Task: estimate the DFT-r2SCAN result for substitutional Cl on the P site (4-fold site) in tetragonal Sr2Pd4P3 (I-4m2) (1 out of 15).
Answer: substitution energy 0.2 eV

Task: estimate the rVV10 result for Sb4STe5 (Cm).
Answer: formation energy -0.1 eV per atom

Q: What does DFT-HSE06 give for a neutral vacant C site (site 1 of 3) in monoclinic HfZr4C5 (C2/m) (30-atom host supercell, chemical potentials taken from the elemental phases) (remark: doubtful: it includes the strain energy of another functional's geometry)?
A: The formation energy is 0.7 eV.

Task: estimate the DFT (LDA) result for the (001) surface plane of tetragonal Pb2SeTe (I4_1/amd) (9.4 Å thin film).
Answer: electron affinity 4.4 eV

Task: estimate the MS1 result for the (001) surface plane of tetragonal CrPd4 (I4/m) (3.9 Å thin film) (remark: not the ground state).
Answer: net magnetic moment 0.7 μB per atom

Q: What does DFT (LDA) give for a two-dimensional structure of rhombohedral MgBi2Te4 (R-3m) (thickness 1 layer)?
A: The hole mass (harmonic mean over directions) is 0.427 m_e.

Q: What does DFT-PBEsol give for the (100) surface plane of monoclinic MgSnFeF6 (C2) (7.9 Å thin film)?
A: The net magnetic moment is 0.4 μB per atom.

Task: estimate the DFT-HSE06 result for the (010) surface of MgTi5N6 (C2/m) (4.5 Å film).
Answer: theoretical band gap 0.0 eV

Task: estimate the DFT-PBEsol result for orthorhombic Ca3SnF2 (Cmcm).
Answer: theoretical widest gap near the Fermi level 1.011 eV and theoretical gap between filled and empty levels 1.011 eV

Task: estimate the HSE06+D3(BJ) result for hexagonal TaTe2 (P-6m2).
Answer: density of states within about 0.4 eV of the Fermi level 0.611 states/eV per atom

Q: What does HSE06+D3 give for ScSbS3 (P21/m)?
A: The mean distance from S to its 3 nearest neighbours is 2.578 Å.

Task: estimate the r2SCAN+D3(BJ)-ATM+SOC result for the (010) surface plane of orthorhombic Lu2S2Te (Immm) (10.4 Å thin film).
Answer: electron affinity 3.4 eV

Q: What does r2SCAN+D3(BJ) give for a two-dimensional structure of monoclinic NbAsSe5 (P2_1/m) (thickness 1 layer)?
A: The formation energy is -0.4 eV per atom.

Q: What does DFT-r2SCAN give for Mo substituting for W in WMnRu2 (Fm-3m) (1 in 8)?
A: The density of states within about 0.4 eV of the Fermi level is 0.369 states/eV per atom, the spin polarisation near the Fermi level is 31.77 %, the net spin moment of the cell is 37.75 μB and the largest spin moment on one atom is 3.840 μB.

Task: estimate the DFT-r2SCAN result for neutral Nb on the Al site in rhombohedral Nb2Cr3Al (R-3m) (supercell size: 24 atoms).
Answer: density of states within about 0.4 eV of the Fermi level 0.644 states/eV per atom

Task: estimate the DFT-PBEsol result for trigonal Ba3Sn8Bi (P3m1).
Answer: formation energy -0.5 eV per atom